Computed values

- monolayer MoS₂/Pb (111): r2SCAN+rVV10 with HSE06 band edges (remark: this method failed a lab check: a barrier's change between two contacts, against spectra) n-type Schottky barrier 0.297 eV, p-type Schottky barrier 1.78 eV
- interface of GaSb with In₀.₃₁₂₅Ga₀.₆₈₇₅As₀.₂₅Sb₀.₇₅ grown on GaSb(001): HSE06 with spin–orbit coupling CBO (In₀.₃₁₂₅Ga₀.₆₈₇₅As₀.₂₅Sb₀.₇₅ − GaSb) -0.351 eV, VBO (GaSb − In₀.₃₁₂₅Ga₀.₆₈₇₅As₀.₂₅Sb₀.₇₅) 0.0746 eV, calculated Eg(GaSb) 0.589 eV, calculated Eg(In₀.₃₁₂₅Ga₀.₆₈₇₅As₀.₂₅Sb₀.₇₅) 0.313 eV
- La3InTe2 (Immm): r2SCAN+rVV10 B0 54 GPa
- monolayer PdS₂/NbS₂: r2SCAN+rVV10 unrelaxed work of separation W_sep 0.311 J/m^2, interlayer distance 3.03 angstrom, WF of the contact 6.28 eV, sheet-induced vacuum level shift -0.673 eV
- Fm-3m Cu(100) on R-3 CaMgC2O6(10-14): r2SCAN+rVV10 with HSE06 band edges (remark: this method failed a lab check: a barrier's change between two metals on one substrate) n-type Schottky barrier 2.90 eV, p-type Schottky barrier 4.30 eV
- orthorhombic Sr₃Sn₂O₇ (100) covered by orthorhombic SiSe₂ (010), fit 2: r2SCAN+rVV10 with HSE06 band edges VBO (SiSe₂ − Sr₃Sn₂O₇) -0.422 eV, CBO (SiSe₂ − Sr₃Sn₂O₇) -1.90 eV
- alpha-ditantalum carbide (P-3m1, no. 164): r2SCAN+rVV10 modulus of rigidity (G) 152 GPa, modulus of elasticity 385 GPa
- orthorhombic SiSe₂ (100) covered by trigonal SnSe₂ (0001): r2SCAN+rVV10 with HSE06 band edges VBO (SnSe₂ − SiSe₂) -0.0980 eV, CBO (SnSe₂ − SiSe₂) -1.49 eV